Calculated properties

LiNb₂Ir₂Al₂ (space group P-4m2, no. 115) was studied in DFT-r2SCAN, where its magnetic moment per atom equals 0.00 μB/atom.
BaCu₂ThTe₄ (space group C2/m, no. 12) was studied in HSEsol, where its magnetic moment per atom equals 0.00 μB/atom.
RbNa₂FeO₂ (space group I4/mmm, no. 139) was studied in DFT-r2SCAN, where its magnetic moment per atom equals 0.00 μB/atom.
Within r2SCAN+rVV10, YNI (space group P2₁/c, no. 14) is found to have a magnetic moment per atom of 0.00 μB/atom.
Within DFT-r2SCAN, K₂Ni₂O₃ (space group I4/mmm, no. 139) is found to have a magnetic moment per atom of 0.00 μB/atom.
Within DFT-r2SCAN, Rb₃NiO₄ (space group I-42m, no. 121) is found to have a magnetic moment per atom of 0.12 μB/atom.
ordered CsIn₀.₅Ga₀.₅Se₂ (space group C2/m, no. 12) was studied in r2SCAN+rVV10, where its magnetic moment per atom equals 0.00 μB/atom.
NdIrAl₄Si₂ (space group P4/mmm, no. 123) was studied in DFT-PBE (remark: 4f moments left out), where its magnetic moment per atom equals 0.00 μB/atom.
spinel magnesium indium selenide was studied in r2SCAN+rVV10, where its magnetic moment per atom equals 0.00 μB/atom.
Within DFT-PBE, RbFeSiO₄ (space group P6₃, no. 173) is found to have a magnetic moment per atom of 0.00 μB/atom.
ZnGeTe₂ (space group Pnma, no. 62) was studied in r2SCAN+D4, where its magnetic moment per atom equals 0.00 μB/atom.
Within DFT-r2SCAN, Ti₃PdAl₂ (space group R-3m, no. 166) (remark: the magnetic order is undecided) is found to have a magnetic moment per atom of 0.00 μB/atom.
Ca2VN3 (space group Cmc21) was studied in DFT-PBE, where its magnetic moment per atom equals 0.00 μB/atom.
germanium-II was studied in DFT-PBEsol, where its magnetic moment per atom equals 0.00 μB/atom.
Mo(OH)₃ (space group P1, no. 1) was studied in r2SCAN+rVV10, where its magnetic moment per atom equals 0.00 μB/atom.
CsLi₂FeF₆ (space group Immm, no. 71) was studied in DFT-r2SCAN, where its magnetic moment per atom equals 0.00 μB/atom.
Na₂Li₃AuSb₂ (space group P6₃/mmc, no. 194) was studied in DFT-r2SCAN, where its magnetic moment per atom equals 0.00 μB/atom.
Within DFT-r2SCAN, Cs₂ZnF₄ (space group I4/mmm, no. 139) is found to have a magnetic moment per atom of 0.00 μB/atom.
RbCoS₂ (space group Cmcm, no. 63) was studied in DFT-r2SCAN, where its magnetic moment per atom equals 0.00 μB/atom.
LaAuS₂ (space group P6₃/mmc, no. 194) was studied in DFT-r2SCAN, where its magnetic moment per atom equals 0.00 μB/atom.
Ni₂BeSi (space group Imma, no. 74) was studied in DFT-r2SCAN, where its magnetic moment per atom equals 0.00 μB/atom.
Within DFT-HSE06, Zn2SiS4 (space group Fd-3m) is found to have a magnetic moment per atom of 0.00 μB/atom.
vanadium monosulfide (space group P-6m2, no. 187) was studied in DFT-PBE, where its magnetic moment per atom equals 0.00 μB/atom.
Within DFT-r2SCAN, Ta₃Ni₄IrPt₂ (space group C2/m, no. 12) is found to have a magnetic moment per atom of 0.00 μB/atom.